| formula | space group | case | theory | result |
|---|---|---|---|---|
| Ta2SiGe | Imm2 | neutral Si interstitial, 32-atom cell | PBE | D(E) averaged from about 0.4 eV below to about 0.4 eV above EF 0.454 states/eV per atom |
| Ti3MoRuCo | P4mm | with +0.5% equibiaxial strain applied parallel to (001) | PBE | D(E) averaged from about 0.4 eV below to about 0.4 eV above EF 0.801 states/eV per atom; spin polarization around the Fermi energy 0.76 %; largest on-site spin moment 0.557 μ_B |
| ThCoAu | P63/mmc | - | r²SCAN | D(E) averaged from about 0.4 eV below to about 0.4 eV above EF 0.946 states/eV per atom; spin polarization around the Fermi energy -29.91 %; largest on-site spin moment 1.557 μ_B |
| Mo3Al5 | Pmmm | - | LAK | D(E) averaged from about 0.4 eV below to about 0.4 eV above EF 0.563 states/eV per atom |
| MgPtO2 | R-3m | neutral Pt on the Mg site (Pt_Mg), periodic cell with 28 atoms | PBEsol | D(E) averaged from about 0.4 eV below to about 0.4 eV above EF 0.634 states/eV per atom |
| bcc iron | - | Ni on a lattice site (Ni_Fe), 12.5% Ni doping | PBE | D(E) averaged from about 0.4 eV below to about 0.4 eV above EF 0.935 states/eV per atom; spin polarization around the Fermi energy -22.36 %; total spin magnetic moment of the cell 18.38 μ_B; largest on-site spin moment 2.574 μ_B |
| NiAs-type VP | P63/mmc | - | LAK | D(E) averaged from about 0.4 eV below to about 0.4 eV above EF 0.573 states/eV per atom |
| Ta4NbC5 | C2/m | neutral H interstitial (H_i), periodic cell with 30 atoms | PBE | D(E) averaged from about 0.4 eV below to about 0.4 eV above EF 0.307 states/eV per atom |